Simulation summary

LDA predicts that monoclinic indium aluminum oxide InAlO3 (#12) (remark: doubtful: it includes the strain energy of another functional's geometry) has a formation energy of -2.56 eV atom⁻¹.
RPA@r2SCAN predicts that trigonal scandium nickel phosphide ScNi2P2 (#164) has a formation energy of -0.86 eV atom⁻¹.
HSE06 predicts that rhombohedral Ta-V-W compound Ta2V2W3 (#166) has a formation energy of -0.05 eV atom⁻¹.
r²SCAN gives hexagonal Lu-Y-Pd-Al compound LuYPd4Al2 (#187) a formation energy of -0.98 eV atom⁻¹.
r2SCAN+rVV10 predicts that cubic Ta-Ru-Co-Zn compound TaRuCoZn (#216) has a formation energy of -0.30 eV atom⁻¹.
HSE06 predicts that WMo5 (Cmmm) (remark: doubtful: it includes the strain energy of another functional's geometry) has a formation energy of 0.00 eV atom⁻¹.
PBEsol predicts that tetragonal Hf-Nb-Bi compound Hf2NbBi (#123) has a formation energy of -0.16 eV atom⁻¹.
optB88-vdW gives rhombohedral W-Ga compound WGa2 (#166) (remark: doubtful: it includes the strain energy of another functional's geometry) a formation energy of 0.64 eV atom⁻¹.
WC predicts that tetragonal Sn3SiS8 (#81) (remark: doubtful: it includes the strain energy of another functional's geometry) has a formation energy of -0.40 eV atom⁻¹.
vdW-DF2 predicts that MgGeN2 (Cm) has a formation energy of -0.54 eV atom⁻¹.
WC predicts that orthorhombic Co-Cu-Pt compound CoCuPt8 (#65) (remark: doubtful: it includes the strain energy of another functional's geometry) has a formation energy of -0.01 eV atom⁻¹.
PBEsol predicts that rhombohedral Y2TeS (#166) has a formation energy of -1.79 eV atom⁻¹.
vdW-DF2 gives monoclinic Bi8Te3S9 (#6) a formation energy of -0.39 eV atom⁻¹.
r²SCAN predicts that rhombohedral Ta2CSn (#166) has a formation energy of -0.36 eV atom⁻¹.
LDA gives rhombohedral cesium yttrium indium bromide CsYIn2Br6 (#146) (remark: doubtful: it relaxed to a cell whose proportions differ from the given one's by over 8%) a formation energy of -1.74 eV atom⁻¹.
PET-MAD-S 1.6 (machine-learned potential) predicts that SrCaAg2 (Fm-3m) has a formation energy of -0.25 eV atom⁻¹.
MACE-MPA-0 (machine-learned potential) predicts that rhombohedral Mn-Co-Zn compound MnCo2Zn4 (#166) has a formation energy of -0.03 eV atom⁻¹.
HSE06 gives tetragonal beryllium zinc cadmium selenide Be2ZnCdSe4 (#82) a formation energy of -0.85 eV atom⁻¹.
PBEsol+D3 predicts that tetragonal NaLiSeO4 (#82) has a formation energy of -1.45 eV atom⁻¹.
HSE06 gives rhombohedral Ni3C a formation energy of 0.12 eV atom⁻¹. Measurements on Ni3C (hexagonal, R-3c) find a formation enthalpy of 36 kJ/mol (298 K).
r2SCAN+D3(BJ)-ATM predicts that orthorhombic strontium scandium indium oxide SrScInO4 (#36) (remark: doubtful: it includes the strain energy of another functional's geometry) has a formation energy of -2.95 eV atom⁻¹.
optB88-vdW gives orthorhombic manganese nickel oxide MnNiO2 (#65) (remark: doubtful: it includes the strain energy of another functional's geometry) a formation energy of -1.18 eV atom⁻¹.
PET-OMat-S (machine-learned potential) gives rhombohedral tantalum molybdenum nitride TaMo2N3 (#155) a formation energy of -0.70 eV atom⁻¹.
HSE06 gives LuRu3B2 (P6/mmm) a formation energy of -0.58 eV atom⁻¹.
PET-OMat-S (machine-learned potential) predicts that NaZnP (P4/nmm) has a formation energy of -0.42 eV atom⁻¹.
r²SCAN gives tetragonal Ti-Pt-Ag compound TiPtAg (#107) a formation energy of -0.55 eV atom⁻¹.
r²SCAN predicts that hexagonal gallium aluminum sulfide GaAlS2 (#187) (remark: doubtful: it includes the strain energy of another functional's geometry) has a formation energy of -0.92 eV atom⁻¹.
PBEsol predicts that trigonal HfSn2SSe5 (#156) (remark: doubtful: it includes the strain energy of another functional's geometry) has a formation energy of -0.68 eV atom⁻¹.
SG4 predicts that trigonal Mg2Hg4Se5Te (#156) has a formation energy of -0.46 eV atom⁻¹.
HSE06 predicts that Ti2GeN (P63/mmc) has a formation energy of -1.26 eV atom⁻¹.
PET-OMAD-S (machine-learned potential) gives TiAgZnIn (P4mm) a formation energy of -0.13 eV atom⁻¹.
r²SCAN gives cubic Sc-Zn-Ni-In compound ScZnNiIn (#216) a formation energy of -0.39 eV atom⁻¹.